K2TaSbO6 (P4/mmm)
functional: LDA
E_f: -2.50 eV/atom

CdPSe3 (R-3), +2% biaxial strain in the (0001) plane
functional: HSE06@PBE
calculated lowest direct bandgap: 2.140 eV